homoepitaxial growth of Pd on Pd(100) strained by +2%, at 440 K and a flux of 0.5 ML s⁻¹ by VASP (PBE) -> terrace migration energy E_m 0.761 eV, step-descent barrier 0.899 eV, base-10 logarithm of the areal density of islands in cm⁻² 12.79, exposed seed area fraction after 1 ML of deposition 28.9 %, fraction of atoms that exchange places with seed atoms 0.0 %